{"compound": "SiO₂(101) (α-cristobalite, 4.9 single silanols/nm²)", "system": "band of the Si-O stretch of OH bonded to Si (mixed with the motion of the slab's own bonds; the lower in wavenumber of 2 such; 2 modes per cell) at the reacting site after the step O-H* + SiMe3(OMe) → O-SiMe2(OMe)* + CH4, 1.6 nm² cell", "method": "r2SCAN+rVV10", "remark": "such values missed their lab check in r2SCAN+rVV10; the product may have lower forms", "intensity-weighted harmonic frequency ΣI_iω_i/ΣI_i [1/cm]": 934, "harmonic band position after H → D exchange [1/cm]": 903}